Formula & Symmetry & Case & Theory & Remark & ΔE$_f$ [eV per atom] \\
\hline
SnGeTeS$_3$ & P1, No. 1 & - & MS1 & - & -0.27 \\
Pd$_8$NbTa$_3$ & Immm, No. 71 & - & DFT-PBEsol & doubtful: it relaxed to a cell whose proportions differ from the given one's by over 8% & -0.45 \\
ScLuCl$_4$Br$_2$ & C2, No. 5 & - & r²SCAN+D3(BJ) & - & -2.44 \\
GaAl2N2P & P3m1 & - & MACE-MPA-0 (machine-learned potential) & - & -0.74 \\
AgGeSiP$_3$ & Cm, No. 8 & - & DFT-r2SCAN & - & -0.08 \\
Hf6PtSe2 & P-62m & - & r²SCAN+SOC & doubtful: it includes the strain energy of another functional's geometry & -0.76 \\
MgPt2Ga & P63/mmc & - & DFT-PBEsol & - & -0.69 \\
RhNb$_4$ & R$\bar{3}$m, No. 166 & - & DFT-HSE06 & doubtful: it includes the strain energy of another functional's geometry & -0.22 \\
Ba$_4$H$_4$Se$_4$I$_3$Br & Cm, No. 8 & - & DFT-r2SCAN & - & -1.47 \\
monoclinic LaTaO4 & P21/c & - & SevenNet-l3i5 (machine-learned potential) & - & -3.25 \\
AlGa$_3$P$_3$As & Pmm2, No. 25 & - & r²SCAN+SOC & doubtful: it includes the strain energy of another functional's geometry & -0.55 \\
FeNaP & P4/nmm, No. 129 & - & DFT-r2SCAN & - & -0.39 \\
Na$_4$Cd$_4$P$_2$BiSb & Pm, No. 6 & - & DFT-PBEsol & - & -0.22 \\
PtSn$_2$S$_6$ & C2/m, No. 12 & 2D sheet, thickness 1 layer & r²SCAN+D3(BJ)+SOC & - & -0.51 \\
Pd$_3$Au$_4$Mn$_2$ & C2/m, No. 12 & - & DFT-r2SCAN & not the ground state & -0.33 \\
InCuLu & P$\bar{6}$2m, No. 189 & - & BEEF-vdW & doubtful: it includes the strain energy of another functional's geometry & -0.33 \\
CuAu-type BiLi & - & - & PET-MAD-S 1.6 (machine-learned potential) & - & -0.41 \\
dittmarite-type KH$_2$MnPO$_5$ & - & - & DFT-r2SCAN & not the ground state & -2.03 \\
Al$_8$CuRh$_2$ & C2/m, No. 12 & - & r²SCAN+SOC & - & -0.48 \\
MgPd3P & P21/m & - & optB86b-vdW & doubtful: it includes the strain energy of another functional's geometry & -0.55 \\
AlGa$_3$PN$_2$As & Pm, No. 6 & - & DFT-HSE06 & doubtful: it includes the strain energy of another functional's geometry & -0.46 \\
Y2PtSi & Amm2 & - & r²SCAN+SOC & - & -1.13 \\
Zn$_2$PdHf & F$\bar{4}$3m, No. 216 & - & MS-PBEl & doubtful: it includes the strain energy of another functional's geometry & -0.45 \\
CuAg & R$\bar{3}$m, No. 166 & - & vdW-DF-cx & doubtful: it includes the strain energy of another functional's geometry & 0.09 \\
WMoS2Te2 & Pm & sheet, 1 layer & PET-OMat-S+D3(BJ) (machine-learned potential) & - & -0.41 \\
Ir$_2$Mo & Pnma, No. 62 & - & DFT-HSE06 & doubtful: it includes the strain energy of another functional's geometry & -0.39 \\
Hf3Zr2S8Te2 & Cm & - & PET-MAD-S 1.6 (machine-learned potential) & doubtful: it includes the strain energy of another functional's geometry & -1.67 \\
TaMoS2Se2 & Pmc21 & sheet, 1 layer & PET-MAD-S 1.6 (machine-learned potential) & doubtful: it includes the strain energy of another functional's geometry & -0.97 \\
AlVSrS$_4$ & P4/nbm, No. 125 & - & DFT (LDA) & doubtful: it includes the strain energy of another functional's geometry & -1.30 \\
SnZrS$_4$ & P2$_1$, No. 4 & - & DFT-HSE06 & - & -0.93 \\
Ba2Ru7O18 & P-1 & - & MACE-MPA-0 (machine-learned potential) & - & -1.45 \\
Fe$_4$HfGe$_2$ & P4$_2$/mnm, No. 136 & - & r²SCAN+rVV10 & doubtful: it includes the strain energy of another functional's geometry & -0.20 \\